Calculated properties

NiHf2S4 (C2/m, no. 12) by r2SCAN → cell volume per atom 18 A^3/atom
gaspéite (NiCO3) by B3LYP → heat of formation -1.5 eV/atom [experiment: formation enthalpy -689.1 kJ/mol (single crystal, 298 K)]